| Crystal | System | Theory | Remark | Initial-state Zn 1s binding energy relative to the average for zinc in the defect-free film [eV] | Zn 1s binding energy shift in the initial-state approximation, relative to the same atom without the defect [eV] |
|---|---|---|---|---|---|
| amorphous form of InGaZnO<sub>4</sub> | Zn atom (neighbours O at 2.04, 2.07, 2.08 and 2.11 Å; H at 1.71 Å; nearest metal Zn at 2.66 Å; 1.71 Å from the defect) at interstitial H (charge -1; as H on metal; nearest metals Zn at 1.7 Å, In at 1.9 Å, Zn at 2.4 Å, In at 3.1 Å and Ga at 3.5 Å) | r²SCAN | not checked against measurements; a learned potential made the glass; usually not the lowest form at this charge; without the cell's charged background, about 0.2 eV higher per unit of positive charge; with the core hole its sign may differ | 0.14 | -0.32 |